Computed values

We ran PBEsol ΔSCF on r2SCAN+rVV10 geometries on a Ti atom (bonded to 4 Br, and to O and Ir of the surface) of intact adsorbed TiBr4 on Ir(111)-(2×2) with 0.25 ML of O in fcc sites (coverage 0.98 per nm²) (remark: its lab check passed, but had no case like this; its calibration, in a metal, may not carry over; at best metastable, as a reacted form is lower; a bond of the surface opens; less sure for a transition metal in a compound) and found that its core-level Ti 2p3/2 binding energy (from the Fermi level, calibrated to one measured line) is 455.23 eV.
We ran PBEsol ΔSCF on r2SCAN+rVV10 geometries on a surface Ti atom (bonded to 8 Si, and to Cl of the adsorbate; 0.1 Å above the adsorbate-free surface's top heavy atom; one of 2 alike) beside intact adsorbed MoCl5 on clean (001)-oriented C54 TiSi$_2$ surface (coverage 0.64 per nm²) (remark: its lab check passed, but had no case like this; the thin slab distorts; the surface is metastable, as it has a lower form; its calibration, in a metal, may not carry over; at best metastable, as a reacted form is lower) and found that its core-level Ti 2p3/2 binding energy (from the Fermi level, calibrated to one measured line) is 453.97 eV.
We ran RPBE ΔSCF on r2SCAN+rVV10 geometries on a surface Ti atom (bonded to 5 N, and to Cl of the adsorbate; level with the adsorbate-free surface's top heavy atom; one of 5 alike) beside the adsorbed product of the step WCl5 → WCl4* + Cl* on bare TiN(100) (coverage 0.86 per nm²) (remark: its lab check passed, but had no case like this; may be in another magnetic state; its calibration, in a metal, may not carry over; the product may have lower forms) and found that its core-level Ti 2p3/2 binding energy (from the Fermi level, calibrated to one measured line) is 454.94 eV.
When a surface Ti atom (bonded to 2 H and 9 Ti, and to C of the adsorbate; level with the adsorbate-free surface's top heavy atom) beside reacted SiMe2(NMe2)2 (split into C4H10NSi (on Ti), 2 × H (on Ti) and C2H6N (on Ti)) on adsorbate-free Ti(0001) (coverage 0.84 per nm²) is calculated with RPBE ΔSCF on r2SCAN+rVV10 geometries (remark: its lab check passed, but had no case like this; other products may be lower), the core-level Ti 2p3/2 binding energy (from the Fermi level, calibrated to one measured line) is 453.86 eV and the core-level Ti 2p3/2 binding-energy shift (relative to the substrate's own line) is 0.13 eV.
When a Ti atom (in Cl2Ti; bonded to 2 Cl, and to 4 O of the surface) of the adsorbed product of the step TiCl3* → TiCl2* + Cl* (earlier: TiCl4 dissociates at its bond to Cl) on ZnO(10$\bar{1}$0) (wurtzite, clean surface) (coverage 0.75 per nm²) is calculated with PBEsol ΔSCF on r2SCAN+rVV10 geometries (remark: its lab check passed, but had no case like this; its calibration, in a metal, may not carry over; the product may have lower forms; less sure, as electrons probably drifted into a level that the hole pulls down; less sure for a transition metal in a compound), the core-level Ti 2p3/2 binding energy (from the vacuum level of the adsorbate-free surface, calibrated to one measured line) is 462.24 eV.
We ran PBEsol ΔSCF on r2SCAN+rVV10 geometries on a Ti atom (bonded to 4 O, and to 3 O of the surface) of intact adsorbed Ti(OMe)4 on pristine (0001) facet of α-phase Al$_2$O$_3$ (coverage 0.73 per nm²) (remark: its lab check passed, but had no case like this; its calibration, in a metal, may not carry over; less sure, as electrons probably drifted into a level that the hole pulls down; less sure for a transition metal in a compound) and found that its core-level Ti 2p3/2 binding energy (from the vacuum level of the adsorbate-free surface, calibrated to one measured line) is 463.05 eV.
We ran HSE06 ΔSCF on r2SCAN+rVV10 geometries on a Ti atom (in I3Ti; bonded to 3 I, and to 2 O of the surface) of reacted TiI4 (split into I3Ti (on O and Zr) and I (on Zr)) on bare monoclinic ZrO2(-111) (coverage 0.75 per nm²) (remark: its lab check passed, but had no case like this; its calibration, in a metal, may not carry over; other products may be lower; less sure, as electrons probably drifted into a level that the hole pulls down; less sure for a transition metal in a compound) and found that its core-level Ti 2p3/2 binding energy (from the vacuum level of the adsorbate-free surface, calibrated to one measured line) is 462.21 eV.
When a surface Ti atom (bonded to 5 O, and to Cl of the adsorbate; 0.8 Å below the adsorbate-free surface's top heavy atom) beside intact adsorbed Cl2 on bare anatase-phase TiO$_2$ (101) substrate (coverage 0.86 per nm²) is calculated with r2SCAN ΔSCF on r2SCAN+rVV10 geometries (remark: its lab check passed, but had no case like this; its calibration, in a metal, may not carry over; less sure for a transition metal in a compound), the core-level Ti 2p3/2 binding energy (from the vacuum level of the adsorbate-free surface, calibrated to one measured line) is 463.29 eV.
When a Ti atom (bonded to 5 N at 2.03 to 2.16 Å and 1 O at 2.19 Å; bonded to the added O; 2.1 Å into the electrode from the electrode's outer plane) at O on N's site (4.3 Å into the electrode from the electrode's outer plane) in a stack of amorphous ZrO$_2$ sandwiched between TiN(001) electrodes with 5.2 additional O atoms/nm² is calculated with LAK ΔSCF on r2SCAN geometries (remark: atoms' shifts narrowly missed their lab check; one small model of the interface), the core-level Ti 2p3/2 binding energy (from the Fermi level, calibrated to one measured line) is 455.32 eV and the core-level Ti 2p binding-energy shift (relative to the mean line inside the electrode without the defect) is 0.35 eV.